clean Rh(100) surface after uptake of 13.9 S atoms/nm², 1.15 nm² surface cell
functional: r2SCAN+rVV10
remark: a rebuilt layer, which a real surface needn't reach; its electronic state is in doubt; r2SCAN+rVV10's magnetism here may be an artefact
number of broken back bonds in the cell: 64

H-covered 4H-SiC(0001̄) face (H:C = 1:1 in the top layer) after 9.2 H per nm² are replaced by I, 0.98 nm² surface cell
functional: r2SCAN+rVV10
remark: on the hexagonally stacked one of this polytype's two terraces; this coverage is unstable against its neighbours, or a lower structure was missed
number of broken back bonds in the cell: 0

β-Si₃N₄(101̄0) surface with NH₂ and NH densities of 4.5 and 4.5 per nm², after 0.8 HF per nm² were adsorbed, 1.32 nm² surface cell
functional: r2SCAN+rVV10
number of broken back bonds in the cell: 0

GaN(0001) surface precovered with 3/4 ML NH₂ and 1/4 ML NH₃ atop Ga, with 1.9 HF per nm² then adsorbed, 1.05 nm² surface cell
functional: r2SCAN+rVV10
remark: the polar slab has an unscreened field
number of broken back bonds in the cell: 0

rearranged OH-bearing amorphous Ta₂O₅ surface at an adsorbed HCl coverage of 6.3 nm⁻², 1.27 nm² surface cell
functional: r2SCAN+rVV10
remark: a rebuilt layer, which a real surface needn't reach; one patch of a glass that a learned potential made; the starting surface has a lower form
number of broken back bonds in the cell: 4